{"formula": "Al₂O₃", "sg": "P4/m", "xc": "DFT (r2SCAN)", "net spin moment [μ_B/atom]": 0.00}
{"formula": "Bi4As2S3", "sg": "C2/m", "xc": "r²SCAN+rVV10", "average volume per atom [A^3/atom]": 27.1}
{"formula": "Hf₆Ge", "sg": "P6₃/m", "xc": "DFT (r2SCAN)", "formation energy [eV atom⁻¹]": -0.12}
{"formula": "FeMoO₄", "sg": "P2/c", "case": "start: r²SCAN+U", "xc": "spin-polarised G₀W₀@r²SCAN+U", "energy of the lowest unoccupied d state above the CBM (G0W0 from r2SCAN+U) [eV]": 0.00}
{"formula": "CoMn₂Br₆", "sg": "Pnnm", "case": "(100) face", "xc": "r²SCAN+rVV10", "γ_surf [J/m^2]": 0.08}
{"formula": "YMgCu₄", "sg": "P6₃mc", "xc": "DFT (r2SCAN)", "density ρ [g cm⁻³]": 6.63, "energy relative to competing phases [meV/atom]": -34, "cohesive energy per atom [eV atom⁻¹]": 3.79, "DOS(EF) [per eV per atom]": 0.54}
{"formula": "KFeO2", "sg": "Cc", "case": "(110) surface", "xc": "DFT (r2SCAN)", "γ_surf [J/m^2]": 0.62}
{"formula": "Li3O", "sg": "P63/mcm", "xc": "DFT (r2SCAN)", "average volume per atom [A^3/atom]": 17.7}
{"formula": "Mn₂GaC", "sg": "P6₃/mmc", "case": "(101̄2) face", "xc": "DFT (r2SCAN)", "WF [eV]": 4.28}
{"formula": "Ba3Ru2O7", "sg": "I4/mmm", "xc": "DFT (r2SCAN)", "remark": "the magnetic order is undecided", "maximum local magnetic moment [μ_B]": 1.14, "saturation magnetic polarisation Js [T]": 0.28, "absolute spin polarisation at the Fermi level [%]": 77, "E(lowest non-FM order) − E(FM) [meV per magnetic atom]": 1}
{"formula": "TiV", "sg": "Pm3̄m", "xc": "DFT (r2SCAN)", "density ρ [g cm⁻³]": 5.05, "energy relative to competing phases [meV/atom]": -86, "cohesive energy per atom [eV atom⁻¹]": 4.78, "DOS(EF) [per eV per atom]": 0.62}
{"formula": "Cu₃WSe₅", "sg": "C2", "xc": "r²SCAN+rVV10", "calculated energy gap [eV]": 0.51}
{"formula": "Ca₃ScAlSb₄", "sg": "Pnma", "xc": "DFT (r2SCAN)", "formation energy [eV atom⁻¹]": -1.00}
{"formula": "MgSb₅", "sg": "P3m1", "xc": "r²SCAN+rVV10", "density ρ [g cm⁻³]": 5.91, "energy relative to competing phases [meV/atom]": 24, "cohesive energy per atom [eV atom⁻¹]": 2.74, "DOS(EF) [per eV per atom]": 0.10}
{"formula": "NbMoMn₃P₅", "sg": "Pmc2₁", "xc": "r²SCAN+rVV10", "remark": "the magnetic order is undecided", "net spin moment [μ_B/atom]": 0.00}
{"formula": "Ba₂CuN₂", "sg": "I4/mmm", "xc": "DFT (r2SCAN)", "remark": "the magnetic order is undecided", "maximum local magnetic moment [μ_B]": 0.29, "saturation magnetic polarisation Js [T]": 0.11, "absolute spin polarisation at the Fermi level [%]": 100, "E(lowest non-FM order) − E(FM) [meV per magnetic atom]": 3.2}
{"formula": "Ti₃N₃Te", "sg": "P4/mmm", "case": "spin-restricted", "xc": "DFT (r2SCAN)", "bulk modulus [GPa]": 150}
{"formula": "Cu₂HgSiTe₄", "sg": "Pmn2₁", "case": "spin-restricted", "xc": "r²SCAN+rVV10", "calculated direct gap Eg^dir [eV]": 0.42}
{"formula": "YIn₃O₃", "sg": "P3", "xc": "DFT (r2SCAN)", "formation energy [eV atom⁻¹]": -2.00}
{"formula": "TiNi₅Ge", "sg": "I4mm", "xc": "DFT (r2SCAN)", "density ρ [g cm⁻³]": 8.62, "energy relative to competing phases [meV/atom]": 36, "cohesive energy per atom [eV atom⁻¹]": 4.90, "DOS(EF) [per eV per atom]": 0.42}
{"formula": "Nb₂VN₃", "sg": "P6₃/mmc", "xc": "DFT (r2SCAN)", "maximum local magnetic moment [μ_B]": 1.43, "saturation magnetic polarisation Js [T]": 0.00, "absolute spin polarisation at the Fermi level [%]": 0.00, "E(lowest non-FM order) − E(FM) [meV per magnetic atom]": -93}
{"formula": "AgCuPdO2", "sg": "C2/m", "xc": "DFT (r2SCAN)", "formation energy [eV atom⁻¹]": -0.48}
{"formula": "YCr", "sg": "P4/nmm", "xc": "DFT (r2SCAN)", "net spin moment [μ_B/atom]": 0.12}
{"formula": "AgCrVO₄", "sg": "Pmmn", "xc": "r²SCAN+U", "net spin moment [μ_B/atom]": 0.00}